First-principles data

Task: estimate the ωB97X-D3(BJ) result for gaseous Si(nPr)(OMe) (name: methoxo(propyl)silicon).
Answer: stockholder (Hirshfeld) charge on Si 0.22 e, Hirshfeld charge on the propyl ligand -0.10 e and Hirshfeld partial charge on the methoxido ligand -0.13 e

Task: estimate the ωB97X-D3(BJ) result for gaseous SiMe3(NiPr2)⁺ (doublet, cation of: (diisopropylamino)trimethylsilane).
Answer: stockholder (Hirshfeld) charge on Si 0.45 e, Hirshfeld partial charge on each Me ligand -0.01 e, Hirshfeld charge on the diisopropylamido ligand 0.59 e, Hirshfeld spin population on the Si atom 0.03, min. Hirshfeld spin on one Me ligand 0.00 and highest Hirshfeld spin population on one methyl ligand 0.03

Q: What does ωB97X-D3(BJ) give for gaseous Si(CF3)F2⁻ (singlet, anion of: difluoro(trifluoromethyl)silicon)?
A: The stockholder (Hirshfeld) charge on Si is -0.04 e, the Hirshfeld charge of the trifluoromethyl group is -0.38 e and the Hirshfeld charge on each terminal F atom bonded to the central Si is -0.29 e.

Task: estimate the ωB97X-D3(BJ) result for gaseous SiCl3I⁺ (doublet, cation of: trichloroiodosilane).
Answer: stockholder (Hirshfeld) charge on Si 0.37 e, least positive Hirshfeld partial charge among the chlorine atoms 0.03 e, maximum Hirshfeld atomic charge q_max(Cl) 0.04 e, stockholder (Hirshfeld) charge on I 0.54 e, Hirshfeld spin population on the Si atom 0.01 and lowest integrated spin density on a single Cl atom (Hirshfeld partitioning) 0.00